Simulation summary

1. In2Ga5P6Sb [R3m]: DFT-PBEsol energy of formation -0.26 eV/atom
2. YTiN2 [R-3m]: DFT-PBEsol lowest optical phonon at the zone centre (negative if imaginary) 174.3 cm⁻¹, resistivity from phonons at 300 K (in the basal plane) 19.30 μΩ cm, resistivity from phonons at 300 K (along c) 14.34 μΩ cm, electron-phonon coupling constant λ 0.465, electrons' mean free path at 300 K 6.608 nm